Compound & Symmetry & System & Theory & Remark & Result \\
\hline
monoclinic hafnia & P21/c & Zr–Sn complex (ZrHf–SnHf) & PBE0 & - & charge-state transition level (0/−2) referenced to the VBM 4.91 eV \\
B-tantala & C2/c & H dopant on an O site (HO), on the 8f position with (x, y, z) = (0.11, 0.45, 0.97) & HSE06 & further charges may be stable & charge-state transition level (+1/0) referenced to the VBM 4.33 eV; donor ionization energy (+1/0) 0.37 eV \\
C & Fd-3m & B on C's site next to a vacancy of C & r2SCAN & - & charge-state transition level (+1/0) referenced to the VBM 0.47 eV; acceptor ionization energy (0/−1) 1.38 eV; charge-state transition level (−1/−2) referenced to the VBM 3.77 eV \\
Ge4Se3S & Pmn21 & Se monovacancy (VSe), 4b site (0.25, 0.27, 0.95) & DD-RSH-CAM & further charges may be stable; By its imaginary polar vibration the perfect crystal would distort at 0 K, and these numbers are for the undistorted form & charge-state transition level (+2/0) referenced to the VBM 0.37 eV; charge-state transition level (+2/0) under the CBM 0.65 eV \\
α-aluminum oxide & - & Ge–C complex (GeAl–CAl) & HSE06 & - & charge-state transition level (+2/+1) referenced to the VBM 4.41 eV; charge-state transition level (+2/+1) under the CBM 3.70 eV; charge-state transition level (+1/0) referenced to the VBM 4.74 eV; donor ionization energy (+1/0) 3.36 eV \\
BPS4 & I222 & S vacancy & r2SCAN+rVV10 with HSE06 band edges & further charges may be stable & charge-state transition level (+1/0) referenced to the VBM 0.21 eV; donor ionization energy (+1/0) 2.88 eV \\
potassium metaphosphate & P21/c & Ca dopant on a K site (CaK), Wyck. 4e, frac. coords [0.23, 0.08, 0.88] & HSE06 & - & charge-state transition level (+1/−1) referenced to the VBM 5.42 eV; charge-state transition level (+1/−1) under the CBM 1.61 eV \\
Sr2TiO3F2 & P4/nmm & N dopant on an O site (NO), 4f position, fractional coordinates 0.75, 0.25, 0.29 & r2SCAN with HSE06 band edges & further charges may be stable & acceptor ionization energy (0/−1) 1.84 eV; charge-state transition level (0/−1) under the CBM 2.12 eV \\
AgMgVO4 & Pnma & N on O's site, site 8d at 0.11 0.55 0.68 & DD-RSH-CAM & - & charge-state transition level (+1/0) referenced to the VBM 1.37 eV; donor ionization energy (+1/0) 3.87 eV; acceptor ionization energy (0/−1) 1.98 eV; charge-state transition level (0/−1) under the CBM 3.26 eV \\
h-BN & P63/mmc & B on N's site & r2SCAN & - & acceptor ionization energy (0/−1) 2.74 eV; charge-state transition level (−1/−2) referenced to the VBM 4.09 eV \\
In2TeSe & P-6m2 & Se vacancy & r2SCAN+rVV10 with HSE06 band edges & - & acceptor ionization energy (0/−1) 0.62 eV; charge-state transition level (0/−1) under the CBM 0.08 eV \\
HZO & Pc & Ti–Ga complex (TiHf–GaHf), ordered alloy structure & PBE0 & the host may rearrange around Ga_Hf–Ti_Hf(+1); the host may rearrange around Ga_Hf–Ti_Hf(+2) & charge-state transition level (+2/+1) referenced to the VBM 0.78 eV \\